Simulation summary

1. LiNbO3-type magnesium titanium trioxide: HISS electron effective mass 1.60 m_0
2. CsRbAu2H6 [I-4m2]: BLYP (remark: doubtful) electron effective mass 0.60 m_0
3. In$_{3}$P$_{2}$Sb [Cm, No. 8]: HISS electron effective mass 0.08 m_0
4. BaSr$_{2}$ZrSn$_{2}$O$_{9}$ [P3m1, No. 156]: DFT-PBEsol electron effective mass 0.33 m_0
5. As$_{4}$SeS$_{3}$Cl$_{4}$ [Cm, No. 8]: rSCAN electron effective mass 0.52 m_0
6. Al$_{2}$AsSb [R3m, No. 160]: DFT (LDA) electron effective mass 0.10 m_0
7. Sr3STe2 [P-3m1]: DFT-r2SCAN electron effective mass 0.38 m_0
8. KTaN$_{2}$ [I-42d, No. 122]: WC electron effective mass 0.62 m_0